C18H12N4 in P-1, at a pressure of 2 GPa by MVS -> hole effective mass mh* harmonically averaged over directions 0.622 m0
Pb3HgSSe3 in Pm by DFT-r2SCAN -> hole effective mass mh* harmonically averaged over directions 0.368 m0, median photon energy of the optical transitions 3.586 eV
PbMgSe2 in Pmc21 by DFT-HSE06 (remark: doubtful) -> hole effective mass mh* harmonically averaged over directions 0.875 m0
GeTiO3 in P4mm, at 12 GPa by DFT-PBEsol -> hole effective mass mh* harmonically averaged over directions 0.511 m0
Ca2MoN4Sr in Pmn21, at a pressure of 4 GPa by DFT-PBEsol -> hole effective mass mh* harmonically averaged over directions 2.444 m0
F8Na2U in I4/mmm by PBEsol+U+SOC -> hole effective mass mh* harmonically averaged over directions 4.363 m0
Hf2LaNaO6 in P4/mmm by DFT-PBEsol (remark: doubtful) -> hole effective mass mh* harmonically averaged over directions 1.591 m0
BePb5S3Se3 in P3m1 by DFT-r2SCAN -> hole effective mass mh* harmonically averaged over directions 1.059 m0